compound	space group	case	theory	remark	result
WAgCu	I4mm	(100) surface, 10.9 Å film	HSE12	doubtful: it includes the strain energy of another functional's geometry	surface energy 1.85 J/m²
NaCaIrH6	F-43m	neutral iridium-on-sodium antisite defect, 72 atoms/cell	DFT (PBEsol)	-	calculated widest gap near the Fermi level 0.597 eV; calculated gap between filled and empty levels 0.597 eV
InSbSSe2	-	neutral selenium-site vacancy (next to 3 Sb) in a sheet, vs. pure elements, 35 atoms/cell	HSE06 hybrid DFT	doubtful: it includes the strain energy of another functional's geometry	defect formation energy 1.28 eV
Cr2WMoC4	Pmm2	neutral chromium-site vacancy (site 1 of 2), vs. pure elements, 32 atoms/cell	r2SCAN meta-GGA	-	defect formation energy 5.48 eV
CsZnI3	C2/m	-	DFT (PBEsol)	-	hole mass (harmonic mean over directions) 0.754 m_e; shear modulus (Hill average) 3.82 GPa; Young's modulus (Hill average) 9.93 GPa; Poisson's ratio (Hill average) 0.301; longitudinal speed of sound in a polycrystal 1.720 km/s
MgCdHg2Te4(11-20) slab	R3m	4.6 Å thick film	HSE06 hybrid DFT	-	calculated band gap 2.45 eV
CsPtF6(11-20) slab	R-3m	12.0 Å thick film	vdW-DF3-opt2	-	density of states within about 0.2 eV of the Fermi level 1.725 states/eV per atom
Au3Cu13	Amm2	-	r2SCAN meta-GGA	-	lattice constant a 7.283 Å; lattice constant b 7.427 Å; lattice constant c 7.506 Å
Sr5AgZn4	P4/mmm	(110) surface, 5.4 Å film	r2SCAN meta-GGA	-	mean distance to the nearest neighbour 3.002 Å; distance between the film's outermost nuclei 4.141 Å; shortest distance between two atoms 2.739 Å
Zr2NiZn3	-	(10-10) film, about 9 Å thick (on the ordered crystal's own axes), with Hg for the outermost Zn	BEEF-vdW	-	net moment 0.17 μB per atom
TaMo3CN3	P3m1	substitutional chlorine on the carbon site, 1 out of 4	rMS-RPBEl	doubtful: the average over energy may be far from the value at the Fermi level itself, and can even change the other way	density of states within about 0.4 eV of the Fermi level 0.362 states/eV per atom
LiLa2AuO2Te2	P-4m2	neutral lanthanum-on-gold antisite defect, 32 atoms/cell	HSE06 hybrid DFT	doubtful	calculated widest gap near the Fermi level 0.768 eV
MnFe2Co2Ni7	P-4m2	neutral Co-on-Fe antisite, 48-atom cell	DFT (PBEsol)	-	mean outward shift of the defect site's first shell of neighbours -0.012 Å; largest shift of a host atom 0.026 Å
ScRh2Si(100) slab	I4/mmm	8.2 Å thick film	PET-OMAD-S (machine-learned potential)	-	surface energy 1.53 J/m²
SrNi2Mg3	P6/mmm	-	DFT (PBEsol)	-	elastic constant C33 98.96 GPa; elastic constant C44 38.89 GPa; Poisson's ratio (Hill average) 0.262; longitudinal speed of sound in a polycrystal 4.938 km/s; transverse speed of sound in a polycrystal 2.806 km/s; elastic Debye temperature 341.4 K
CaMgSbI	R-3m	freestanding sheet, 1 layer thick	r2SCAN+D3(BJ)-ATM+SOC	-	mean electron mass 0.27 electron masses
Y3PdZn3Si2(10-10) slab	P-62m	11.7 Å thick film	r2SCAN meta-GGA	-	surface energy 1.48 J/m²
MgCd5Y3Ag3	Imm2	-	DFT-LDA	-	density of states within about 0.4 eV of the Fermi level 0.444 states/eV per atom
MgCdZnO3	P63mc	-	HSE06 hybrid DFT	-	calculated widest gap near the Fermi level 2.140 eV; calculated gap between filled and empty levels 2.140 eV
ordered Cd0.25Zn0.75Te	P1	neutral zinc-site vacancy (site 1 of 3), 32 atoms/cell	r2SCAN meta-GGA	-	mean outward shift of the defect site's first shell of neighbours -0.102 Å; largest shift of a host atom 0.172 Å
MgYCu	Pbcm	substitutional indium on the magnesium site, 1 out of 8	MACE-MPA-0 (machine-learned potential)	-	substitution energy -0.70 eV
LaPdGeP	P4/nmm	(100) surface, 6.2 Å film	r2SCAN meta-GGA	-	surface energy 1.26 J/m²
RuNbO4(110) slab	I41md	4.8 Å thick film	HISS	-	ionization potential 8.62 eV
Ni3Si4	R-3m	substitutional germanium on the silicon site (6-fold site), 1 out of 16	HISS	-	density of states within about 0.4 eV of the Fermi level 0.224 states/eV per atom